{"compound": "Ag2BaGeS4", "space_group": "No. 23", "system": "neutral S-site vacancy, 32-atom simulation cell, with respect to the elemental phases", "method": "MACE-MPA-0+D3(BJ) (machine-learned potential)", "formation energy [eV]": 2.0}
{"compound": "Fe2USi2(100) surface", "space_group": "No. 139", "system": "7.8 Å thick film", "method": "DFT-LDA", "remark": "doubtful", "density of states within about 0.2 eV of the Fermi level [states/eV per atom]": 1.435, "spin polarisation near the Fermi level [%]": 39.31, "largest spin moment on one atom [μB]": 1.342}
{"compound": "CuAlTe2", "space_group": "I-42d", "system": "Mo substituting for Al, 1 in 8", "method": "DFT (PBEsol)", "calculated gap between filled and empty levels [eV]": 0.000}
{"compound": "Al3Cu4Ag(11-20) surface", "space_group": "No. 156", "system": "5.5 Å thick film", "method": "BEEF-vdW", "work function [eV]": 4.4}
{"compound": "VNbSb4", "space_group": "No. 8", "system": "Ti substitutional on Nb, 1/6 substitution", "method": "DFT (PBEsol)", "density of states within about 0.4 eV of the Fermi level [states/eV per atom]": 0.390}
{"compound": "Mo2W4Ta3", "space_group": "No. 164", "method": "MACE-MPA-0 (machine-learned potential)", "bulk modulus [GPa]": 318}
{"compound": "Al2PdPtBa", "space_group": "No. 67", "system": "Rb substitutional on Ba, 1/6 substitution", "method": "r2SCAN meta-GGA", "density of states within about 0.4 eV of the Fermi level [states/eV per atom]": 0.526}
{"compound": "BiZnTi6", "space_group": "No. 200", "system": "Mg substitutional on Bi, 1/4 substitution", "method": "DFT (PBEsol)", "substitution energy [eV]": 1.5}
{"compound": "Ga2Ni5Si", "space_group": "No. 139", "method": "SevenNet-0 (machine-learned potential)", "volume [Å³/atom]": 12}
{"compound": "CaCs2I4(100) surface", "space_group": "No. 139", "system": "15.1 Å thick film", "method": "SevenNet-0 (machine-learned potential)", "surface energy [J/m2]": 0.1}
{"compound": "CsClF6(11-20) surface", "space_group": "No. 148", "system": "15.8 Å thick film", "method": "DFT-LDA", "ionization potential [eV]": 8.4}
{"compound": "W5Nb2(10-11) surface", "space_group": "No. 166", "system": "7.6 Å thick film", "method": "mBEEF", "work function [eV]": 4.0}
{"compound": "Ga2In2Mg7", "space_group": "No. 12", "system": "Pb substitutional on In, 1/6 substitution", "method": "r2SCAN+SOC", "remark": "doubtful: it includes the strain energy of another functional's geometry", "substitution energy [eV]": 0.2}
{"compound": "Ga3Co4Ta(100) surface", "space_group": "No. 139", "system": "8.2 Å thick film", "method": "r2SCAN meta-GGA", "work function [eV]": 4.7}
{"compound": "Al2GaY8", "space_group": "No. 2", "system": "neutral Ga antisite on the Al site, 33-atom host supercell", "method": "mBEEF", "density of states within about 0.4 eV of the Fermi level [states/eV per atom]": 0.962}
{"compound": "BaSr2Mg2In2", "space_group": "R-3m", "system": "(11-20) surface, 7.8 Å film", "method": "SG4", "work function [eV]": 2.9}
{"compound": "V5TaC6", "space_group": "No. 12", "system": "neutral C-site vacancy (site 2 of 2), 36-atom host supercell", "method": "r2SCAN meta-GGA", "density of states within about 0.4 eV of the Fermi level [states/eV per atom]": 0.524}
{"compound": "PtIr2Fe(100) surface", "space_group": "No. 119", "system": "7.6 Å thick film", "method": "DFT (PBEsol)", "work function [eV]": 5.3}
{"compound": "In2CaTe3S", "space_group": "No. 5", "method": "PET-MAD-S 1.6+D3(BJ) (machine-learned potential)", "remark": "doubtful: the cell and its end members may not have kept one structure", "energy of mixing from CaIn2Te4 and CaIn2S4 in the I422 structure [meV/atom]": 31.88}
{"compound": "CdAg2SiS3Se", "space_group": "No. 8", "method": "HSE06 hybrid DFT", "lattice constant a [Å]": 8.012, "lattice constant b [Å]": 7.903, "lattice constant c [Å]": 7.094, "density [g/cm³]": 4.736, "mean distance to the nearest neighbour [Å]": 2.315, "β of the conventional cell [°]": 123.9}
{"compound": "CuY3Mg3Ge2(10-10) surface", "space_group": "No. 189", "system": "6.2 Å thick film", "method": "HSE06 hybrid DFT", "work function [eV]": 3.1}
{"compound": "Au2InSb(100) surface", "space_group": "No. 59", "system": "8.8 Å thick film", "method": "DFT-LDA", "work function [eV]": 4.6}
{"compound": "ScCr2AlO6", "space_group": "R3", "system": "neutral Li interstitial, 40-atom cell", "method": "HSE06 hybrid DFT", "calculated widest gap near the Fermi level [eV]": 1.451, "calculated gap between filled and empty levels [eV]": 0.995, "net spin moment of the cell [μB]": 23, "largest spin moment on one atom [μB]": 2.877}
{"compound": "ZrTiSb2", "space_group": "P21", "system": "neutral Zr vacancy, 32-atom cell, from the pure elements", "method": "HSE06 hybrid DFT", "remark": "doubtful: it includes the strain energy of another functional's geometry", "formation energy [eV]": 3.0}